[GGA-PBEsol] SnSiS2Se2 [C2, #5]: theoretical energy gap = 1.59 eV